Computed values

P63/mmc Ru(10-10) on Fm-3m LiH(100) by r2SCAN+rVV10 with HSE06 band edges (remark: this method failed a lab check: a barrier's change between two metals on one substrate) → electron injection barrier 1.10 eV, hole injection barrier 2.86 eV
P63/mmc Ti(0001) on R-3c InF3(0001) by r2SCAN+rVV10 with HSE06 band edges (remark: this method failed a lab check: a barrier's change between two metals on one substrate) → electron injection barrier 1.41 eV, hole injection barrier 5.03 eV
PaIr3(100) (Pm-3m) on top of BaZrO3(100) (Pm-3m) by r2SCAN+rVV10 with HSE06 band edges (remark: this method failed a lab check: a barrier's change between two metals on one substrate) → electron injection barrier 1.70 eV, hole injection barrier 2.98 eV
monolayer MoSSe (S side down) on Ca2N by r2SCAN+rVV10 with HSE06 band edges (remark: this method failed a lab check: a barrier's change between two contacts, against spectra) → electron injection barrier 0.428 eV, hole injection barrier 1.52 eV
In(101) (I4/mmm) on top of B6P(0001) (R-3m) by r2SCAN+rVV10 with HSE06 band edges (remark: this method failed a lab check: a barrier's change between two metals on one substrate) → electron injection barrier 0.984 eV, hole injection barrier 2.22 eV
SiGe(001)–Zr interface by r2SCAN with HSE06 band edges → electron injection barrier 0.309 eV, hole injection barrier 0.725 eV
CaF2(110) with a Hf(0001) overlayer by r2SCAN+rVV10 with HSE06 band edges → electron injection barrier 2.84 eV
monolayer MoTe2 on Al(111) by r2SCAN+rVV10 with HSE06 band edges (remark: this method failed a lab check: a barrier's change between two contacts, against spectra) → electron injection barrier 0.448 eV, hole injection barrier 0.928 eV
MoP(10-10) (P-6m2) on top of In2O3(100) (Ia-3) by r2SCAN+rVV10 with HSE06 band edges (remark: this method failed a lab check: a barrier's change between two metals on one substrate) → electron injection barrier -0.0673 eV, hole injection barrier 2.67 eV
Al(100) (Fm-3m) on top of KTaO3(100) (Pm-3m) by r2SCAN+rVV10 with HSE06 band edges (remark: this method failed a lab check: a barrier's change between two metals on one substrate) → electron injection barrier -0.164 eV, hole injection barrier 3.59 eV
CdS(0001)–Ti2AlC interface by r2SCAN with HSE06 band edges (remark: this method failed a lab check: a barrier's change between two contacts on one III–V crystal; this method failed a lab check: a barrier's change between two nitrides or other such compounds on Si or Ge) → electron injection barrier -0.0956 eV, hole injection barrier 2.26 eV
BP(001)–TiN interface by r2SCAN with HSE06 band edges (remark: this method failed a lab check: a barrier's change between two contacts on one III–V crystal; this method failed a lab check: a barrier's change between two nitrides or other such compounds on Si or Ge) → electron injection barrier 1.04 eV, hole injection barrier 0.904 eV